First-principles data

Compound	System	Functional	Remark	Result
amorphous SiO₂ film surface with an areal OH density of 4.1/nm²	bis(ethylbenzene)molybdenum adsorbed on a full inhibitor layer of butylphosphonic acid (bound by BuPO3H2 + OH* → PC4H10O3* + H2O; 3.4 per nm²), less one molecule per cell,, supercell area 1.45 nm², p_gas = 10 Pa	transition-state theory on HSE06-D3(BJ)//r²SCAN+rVV10	not checked against measurements; a better pose may have been missed; one patch of a glass that a learned potential made; the slab has a lower form; with estimated vibrations	log10 of the equilibrium site occupancy (fraction of sites) by the intact molecule at 250 °C, neglecting reactions -6.4
amorphous Si3N4 with 4.3 NH2 and 4.3 NH per nm²	bis(ethylcyclopentadienyl)ruthenium adsorbed, 1.16 nm² cell, gas at 10 Pa	transition-state theory on optB88-vdW//r²SCAN+rVV10	not checked against measurements; crowded by its periodic images; one patch of a glass that a learned potential made; the slab has a lower form	log10 of the equilibrium site occupancy (fraction of sites) by the intact molecule at 250 °C, neglecting reactions -4.1
clean (110) surface of tungsten	MoCl5 adsorbed on a full inhibitor layer of CF3COOH (bound by CF3COOH → C2OF3* + O* + ½ H2; 3.4 per nm²), less one molecule per cell,, supercell area 1.48 nm², p_gas = 10 Pa	transition-state theory on rev-vdW-DF2//r²SCAN+rVV10	not checked against measurements; with estimated vibrations	log10 of the equilibrium site occupancy (fraction of sites) by the intact molecule at 400 °C, neglecting reactions -0.2